{"formula": "Rh₁₀SnPb", "sg": "C2/m", "xc": "PBEsol", "mean atomic volume [A^3/atom]": 14.6}
{"formula": "BaSrMgP2", "sg": "Cmc21", "xc": "PBE0", "Debye temperature derived from elastic moduli [K]": 303.7}
{"formula": "Au3TaSSe3", "sg": "R3m", "xc": "LDA", "remark": "without LO-TO splitting", "highest-frequency Γ mode without LO–TO splitting [cm^-1]": 363}
{"formula": "CdZnS₂", "sg": "R3m", "case": "-2.4% uniaxial strain parallel to [0001]", "xc": "MACE-MPA-0 (machine-learned potential)", "E(ε) − E(0) [meV per atom]": 3.755, "uniaxial normal stress (compression negative) [GPa]": -2.136}
{"formula": "CaScCuTe₃", "sg": "P2₁/m", "xc": "PBEsol", "remark": "doubtful: the gap is so narrow that the bands may be crossed or inverted", "computed minimum vertical band gap [eV]": 0.147}
{"formula": "Nb2IrPd", "sg": "P4/mmm", "xc": "r2SCAN", "formation enthalpy [eV/atom]": -0.47}
{"formula": "In4Al3N7", "sg": "R3m", "xc": "r²SCAN+D3(BJ)-ATM+SOC", "mean atomic volume [A^3/atom]": 13.2}
{"formula": "InAgSSe", "sg": "R3̄m", "case": "keeping the YAgSSe lattice", "xc": "MACE-MPA-0 (machine-learned potential)", "lowest zone-center optical phonon frequency (negative if imaginary) [cm^-1]": -46.61}